{"formula": "H-passivated Si(111) (initially one H per top-layer Si) with HCl added at a coverage of 0.9 nm⁻²", "case": "recoil ejection of Cl from the surface, Cl bonded to 1 surface Si atom and 0.15 Å lower than the highest atom, initial velocity along the outward normal, 1.15 nm² supercell, T = 0 K", "xc": "r2SCAN molecular dynamics", "remark": "this method missed its lab check on differences between elements' cohesive energies; from the kinematics of one elastic head-on hit from behind, so not a sputtering threshold", "lowest helium ion kinetic energy that can impart the threshold recoil [eV]": 13.1, "lowest neon ion kinetic energy that can impart the threshold recoil [eV]": 5.16, "lowest argon ion kinetic energy that can impart the threshold recoil [eV]": 4.79, "lowest krypton ion kinetic energy that can impart the threshold recoil [eV]": 5.71, "lowest xenon ion kinetic energy that can impart the threshold recoil [eV]": 7.13, "minimum electron kinetic energy needed to reach the recoil threshold [keV]": 72.1}